Computed values

Crystal	System	Theory	Remark	2D density of N(film)···Pt(electrode) close contacts [per nm²]	Shortest contact distance between film N and electrode Pt atoms [Å]	Average N(film)–Pt(electrode) bond length [Å]	2D density of Sc(film)···Pt(electrode) close contacts [per nm²]	Shortest contact distance between film Sc and electrode Pt atoms [Å]	Average Sc(film)–Pt(electrode) bond length [Å]
a shorted capacitor of wurtzite Al0.67Sc0.33N (0001) on Pt(111) and under Pd(111)	8 cation planes thick, ordered alloy with zigzag chains of the rarer cation, fcc Pt and fcc Pd strained to fit the film, abrupt single-domain model, polarized toward the top interface, at the interface that the polarization points away from	r2SCAN+rVV10	not checked against measurements	10.9	2.09	2.12	14.5	2.66	3.31